Simulation summary

## CaZnSi₂O₆ clinopyroxene
r2SCAN meta-GGA results
crystal density: 3.85 g/cm^3
E_compound − E_competing phases: 10 meV/atom
cohesive energy (E_coh): 5.87 eV/atom

## Ni15O16 (space group R-3m)
r2SCAN meta-GGA results
crystal density: 6.65 g/cm^3
E_compound − E_competing phases: 30 meV/atom
cohesive energy (E_coh): 4.85 eV/atom
density of states at the Fermi energy: 0.26 per eV per atom